Simulation summary

| Compound | Symmetry | System | Method | Remark | Result |
|---|---|---|---|---|---|
| AlGaTe2 | #187 | - | r²SCAN+D3(BJ) | - | orientationally averaged effective hole mass (harmonic average) 0.307 m₀; isotropic shear modulus μ (Hill approximation) 15.57 GPa; modulus of elasticity (Hill average) 38.60 GPa; elastic tensor component C11 77.20 GPa; elastic tensor component C12 21.95 GPa |
| AgLiZnGeTe4 | I-4 | - | r²SCAN | - | orientationally averaged effective hole mass (harmonic average) 0.248 m₀ |
| PtNa2C6N6 | #162 | - | GGA-PBEsol | doubtful | orientationally averaged effective hole mass (harmonic average) 3.427 m₀ |
| C6Cl4BrNO | #4 | - | LDA | doubtful | orientationally averaged effective hole mass (harmonic average) 4.834 m₀ |
| C13H10N4O5 | #5 | under 1 GPa pressure | r²SCAN+D3(BJ) | doubtful | orientationally averaged effective hole mass (harmonic average) 2.954 m₀ |
| InRbI4O12 | #5 | biaxial ε_∥ = +1%, (001) plane | r²SCAN | doubtful | orientationally averaged effective hole mass (harmonic average) 3.002 m₀ |
| NbTaLa2O8 | #5 | - | HSE06 | doubtful | orientationally averaged effective hole mass (harmonic average) 1.795 m₀ |
| BiTiBaNaO6 | #216 | biaxial ε_∥ = -0.5%, (001) plane | r²SCAN | doubtful | orientationally averaged effective hole mass (harmonic average) 1.326 m₀ |
| WMgN2 | #194 | (0001) plane strained biaxially by +2%, remaining dimensions unchanged | mBJ | - | orientationally averaged effective hole mass (harmonic average) 0.404 m₀ |
| Hg3GeO4 | #1 | biaxial ε_∥ = -1.5%, (100) plane | rev-vdW-DF2 | doubtful | orientationally averaged effective hole mass (harmonic average) 1.159 m₀ |
| Pd2Ba2TeSeO12 | #5 | - | r²SCAN+rVV10 | - | orientationally averaged effective hole mass (harmonic average) 3.007 m₀ |
| SnHg3S4 | Pmm2 | - | r²SCAN | - | orientationally averaged effective hole mass (harmonic average) 1.340 m₀ |
| AlPTe2Se2 | #1 | - | r²SCAN | doubtful | orientationally averaged effective hole mass (harmonic average) 0.736 m₀ |
| Y2Se3 | P-3m1 | +2.25% shear strain between [1-100] and [0001] | MN15-L | - | orientationally averaged effective hole mass (harmonic average) 0.329 m₀; median optical excitation energy 5.168 eV |
| Al6N2P3As | #156 | - | AK13 | - | orientationally averaged effective hole mass (harmonic average) 0.427 m₀ |
| C7H3F2P | P21/m | - | r²SCAN+D4 | doubtful | orientationally averaged effective hole mass (harmonic average) 4.701 m₀ |
| SnS2 | Fd-3m | - | r²SCAN | - | orientationally averaged effective hole mass (harmonic average) 0.876 m₀ |
| C7H3F2N | #11 | - | HSE06+D3(BJ) | doubtful | orientationally averaged effective hole mass (harmonic average) 3.096 m₀ |
| BiAg2TlCl6 | #148 | - | r²SCAN | doubtful | orientationally averaged effective hole mass (harmonic average) 4.188 m₀ |
| Li8SF6 | #148 | - | r²SCAN | doubtful | orientationally averaged effective hole mass (harmonic average) 6.133 m₀ |
| LiCaSeF | #129 | - | r²SCAN-L | doubtful | orientationally averaged effective hole mass (harmonic average) 0.853 m₀ |
| BiTeF | #186 | - | GLLB-SC | - | orientationally averaged effective hole mass (harmonic average) 0.444 m₀ |
| C4H6AuF6N2P | #205 | +1% axial strain in the [110] direction | rVV10 | doubtful | orientationally averaged effective hole mass (harmonic average) 4.930 m₀ |
| BiInKCs | #160 | under 1.5 GPa pressure | AK13 | - | orientationally averaged effective hole mass (harmonic average) 1.043 m₀ |